Compound & Space group & System & Functional & Result \\
\hline
PtZn2Ge & P63/mmc & - & vdW-DF-C09 & mean density of states in a window of roughly ±0.2 eV centred on E$_F$ 0.163 states/eV per atom \\
orthorhombic As$_3$InS$_6$ & Cmc2$_1$, orthorhombic & - & r2SCAN meta-GGA & E$_f$ -0.19 eV atom⁻¹ \\
rhombohedral TiBi$_2$FeO$_6$ & R-3, rhombohedral & (0001) in-plane biaxial strain of +3% & PET-OMat-S (machine-learned potential) & V/N 13.6 Å³/atom \\
rhombohedral In$_2$GaAlP$_4$ & R3m, rhombohedral & (0001) in-plane biaxial strain of +0.8% & PBE0 & computed E$_g$^dir 2.320 eV \\